Computed values

Li$_8$MnO$_6$ in R-3, No. 148, pressurized to 2.5 GPa; LAK (remark: doubtful); harmonic average of the effective mass of holes over crystal directions: 1.529 m_e
Ge$_2$SiN$_4$ in Cc, No. 9; DFT-PBE (remark: doubtful); harmonic average of the effective mass of holes over crystal directions: 1.338 m_e